Computed values

Task: estimate the PET-OMat-S (machine-learned potential) result for Sn3N4 in I-43d, #220.
Answer: lowest zone-center optical phonon frequency (negative if imaginary) 80.06 cm⁻¹

Q: What does RPBE give for Ti2Nb2VN5 in I4mm, #107 (remark: doubtful: it includes the strain energy of another functional's geometry)?
A: The E_form is -1.09 eV/atom.

Task: estimate the DFT (r2SCAN) result for AsInS2Te in Imm2, #44.
Answer: cell volume per atom 30.3 Å³ per atom

Task: estimate the MACE-MPA-0 (machine-learned potential) result for ordered W0.5Mo0.5N in Cc, #9 (-2% biaxial strain in the (001) plane) (remark: doubtful).
Answer: cell volume per atom 9.6 Å³ per atom

Task: estimate the MACE-MPA-0 (machine-learned potential) result for Cd4SbB3O10 in Cm (-1% biaxial strain in the (010) plane).
Answer: cell volume per atom 12.6 Å³ per atom

Q: What does HSE03 give for Ga5AlAs5Sb in P3m1, #156?
A: The calculated band gap is 0.30 eV.

Task: estimate the DFT-LDA result for cubic antiperovskite Li3OCl.
Answer: calculated E_g (direct) 4.691 eV

Task: estimate the DFT-LDA result for ordered Mg0.375Cd0.625Te in Amm2, #38 (Amm2 order with 54% unlike pairs).
Answer: CBM effective mass 0.10 m_e

Task: estimate the DFT (PBE) result for Sc2InAl3N6 in Amm2, #38 (+2% biaxial strain in the (001) plane, other dimensions held).
Answer: elastic strain energy 10.31 meV per atom and mean in-plane stress σ_∥ (positive = tensile) 8.100 GPa

Q: What does DFT (PBEsol) give for YZnSn in Imma, #74 (remark: without LO-TO splitting)?
A: The highest-frequency Γ mode without LO–TO splitting is 250 cm⁻¹.

Q: What does B3LYP give for ordered AlP0.75As0.25 in Amm2, #38?
A: The calculated band gap is 2.85 eV.

Q: What does PBE+D3(BJ) give for WMoS4 in P-6m2 (at 6 GPa) (remark: without LO-TO splitting)?
A: The highest-frequency Γ mode without LO–TO splitting is 481 cm⁻¹.

Q: What does WC give for BiTaSe4 in P-6m2 (+0.75% biaxial strain in the (0001) plane)?
A: The density of states N(E) averaged over approximately E_F ± 0.2 eV is 0.763 states/eV per atom.

Task: estimate the WC result for Fe2O3 in R-3c, #167 (-3% biaxial strain in the (0001) plane).
Answer: net magnetic moment μ 0.40 μB per atom
Measurements on unstrained Fe2O3 (γ) find a saturation moment per atom of 0.48 μB (0 K).

Q: What does PET-MAD-S 1.6 (machine-learned potential) give for Y2Se2HI in Pmm2, #25 (+3% biaxial strain in the (010) plane)?
A: The cell volume per atom is 26.2 Å³ per atom.

Task: estimate the DFT (PBE) result for β-Si3N4 in P63/m (+3% shear strain between [1-100] and [11-20]).
Answer: CBM effective mass 0.50 m_e
When Si3N4 (amorphous) is measured, the electron mass is 0.5 m_e (film, approximate value).